HSE predicts that F_i–H_i in α-gallium(III) nitride (charge +1, spin 1/2, about C1 symmetry, nucleus: H with 1 N at 1.02 Å, part of the defect, 1.02 Å from the atom with the most spin) (remark: a lower, rearranged state exists) has a principal ¹H hyperfine value (smallest in size) of 4.12 MHz, a principal ¹H hyperfine value (middle in size) of -58.5 MHz and a principal ¹H hyperfine value (largest in size) of -101 MHz.
HSE gives H_i–H_i in hafnium zirconate in No. 7 (polar orthorhombic phase, Hf and Zr in alternate (001) planes, charge -1, spin 1/2, about C1 symmetry, nucleus: H with 1 H at 0.82 Å, 2 Zr at 2.10 to 2.53 Å and 1 Hf at 2.31 Å, part of the defect, 2.1 Å from the atom with the most spin) (remark: this charge is never the stable one) a principal ¹H hyperfine value (smallest in size) of 139 MHz, a principal ¹H hyperfine value (middle in size) of 150 MHz and a principal ¹H hyperfine value (largest in size) of 174 MHz.